Simulation summary

According to r2SCAN, Ga2AlPAs2 (P3m1, #156) (-1.5% isotropic strain within the (11-20) plane) has a minimum optical phonon frequency ω_min at the Γ point (imaginary modes negative) of 58.78 cm^-1, a mean electronic dielectric constant ε∞ of 9.607 and a directionally averaged long-wavelength refractive index of 3.099. At the PET-OMat-S (machine-learned potential) level, ordered Ge0.75Si0.25 (P3m1, #156) shows a minimum optical phonon frequency ω_min at the Γ point (imaginary modes negative) of 52.66 cm^-1. According to PBE+D3(BJ), Hf2ZrS6 (P-3m1) (+1.5% uniaxial strain along [1-100]) has a minimum optical phonon frequency ω_min at the Γ point (imaginary modes negative) of 21.56 cm^-1, a mean electronic dielectric constant ε∞ of 9.221 and a directionally averaged long-wavelength refractive index of 3.037. According to SevenNet-l3i5 (machine-learned potential), Hf2Nb2TaC5 (R3m, #160) has a minimum optical phonon frequency ω_min at the Γ point (imaginary modes negative) of 71.88 cm^-1. At the PBE+D3(BJ) level, ordered Hf0.5Ti0.5S2 (P-3m1, #164) shows a minimum optical phonon frequency ω_min at the Γ point (imaginary modes negative) of 33.51 cm^-1. At the LDA level, CuGaS2 (P4/mmm) shows a minimum optical phonon frequency ω_min at the Γ point (imaginary modes negative) of 68.23 cm^-1. According to rigid-ion Morse (force field), ZrSnO4 (Cmmm, #65) has a minimum optical phonon frequency ω_min at the Γ point (imaginary modes negative) of 157.7 cm^-1. At the r2SCAN level, hexagonal sodium antimonide (P63/mmc, #194) (+1.5% biaxial strain parallel to (0001), zero out-of-plane strain) shows a minimum optical phonon frequency ω_min at the Γ point (imaginary modes negative) of 46.36 cm^-1. According to LDA, KNbCl6 (F-43m) has a minimum optical phonon frequency ω_min at the Γ point (imaginary modes negative) of -33.20 cm^-1. At the PBEsol level, ordered Al0.5Ga0.5N (P3m1, #156) shows a minimum optical phonon frequency ω_min at the Γ point (imaginary modes negative) of 181.2 cm^-1. According to PBEsol, Cs2S (cesium sulfide) (P63/mmc, #194) has a minimum optical phonon frequency ω_min at the Γ point (imaginary modes negative) of 21.59 cm^-1 and a mean electronic dielectric constant ε∞ of 4.538. According to PBEsol, hcp copper (+0.8% isotropic strain within the (0001) plane) has a minimum optical phonon frequency ω_min at the Γ point (imaginary modes negative) of 115.3 cm^-1. According to SevenNet-0+D3(BJ) (machine-learned potential), 3R-indium monoselenide (-1% uniaxial strain parallel to [0001]) has a minimum optical phonon frequency ω_min at the Γ point (imaginary modes negative) of 16.90 cm^-1. According to PBEsol, LiScS2 (P-6m2) has a minimum optical phonon frequency ω_min at the Γ point (imaginary modes negative) of 126.9 cm^-1. At the r2SCAN level, ordered In0.5Ga0.5P (Pmn21, #31) (-2.25% isotropic strain within the (001) plane) shows a minimum optical phonon frequency ω_min at the Γ point (imaginary modes negative) of 61.99 cm^-1, a mean electronic dielectric constant ε∞ of 9.511 and a directionally averaged long-wavelength refractive index of 3.084. At the SevenNet-0 (machine-learned potential) level, rock-salt NbC (Fm-3m) (+0.8% biaxial strain in the (001) plane) shows a minimum optical phonon frequency ω_min at the Γ point (imaginary modes negative) of 352.9 cm^-1. At the rigid-ion Morse (force field) level, tetragonal germanium dioxide (under 12 GPa) shows a minimum optical phonon frequency ω_min at the Γ point (imaginary modes negative) of 230.8 cm^-1. According to PBE+D3(BJ), P4SeS5 (Cm) (remark: doubtful) has a minimum optical phonon frequency ω_min at the Γ point (imaginary modes negative) of 42.23 cm^-1. At the PBE+D3(BJ) level, SnPt2S6 (P-31m) (-2% biaxial strain in the (0001) plane) shows a minimum optical phonon frequency ω_min at the Γ point (imaginary modes negative) of 79.21 cm^-1. As measured, unstrained TiO2 (phase not stated) has a refractive index of 2.71 (polymorph). As measured, unstrained TiO2 (rutile, P42/mnm) has an electronic permittivity of 7 (single crystal, direction not clearly stated). According to r2SCAN, TiO2 (titanium dioxide) (Pnma, #62) ([100], [010] shear strain component = +2.25%) has a minimum optical phonon frequency ω_min at the Γ point (imaginary modes negative) of 30.19 cm^-1, a mean electronic dielectric constant ε∞ of 3.998 and a directionally averaged long-wavelength refractive index of 2.000. At the MACE-MPA-0 (machine-learned potential) level, RuCo2PdSi8 (Pmmm, #47) shows a minimum optical phonon frequency ω_min at the Γ point (imaginary modes negative) of 74.13 cm^-1. According to PET-OMat-S (machine-learned potential), RuFe3C4 (R3, #146) has a minimum optical phonon frequency ω_min at the Γ point (imaginary modes negative) of 178.6 cm^-1. According to PBEsol, Al2O3 (R3m) (+2.4% uniaxial strain along [0001], other dimensions held) has a minimum optical phonon frequency ω_min at the Γ point (imaginary modes negative) of 218.8 cm^-1. According to PET-OMat-S+D3(BJ) (machine-learned potential), ordered InSe0.75S0.25 (P3m1, #156) has a minimum optical phonon frequency ω_min at the Γ point (imaginary modes negative) of 19.16 cm^-1.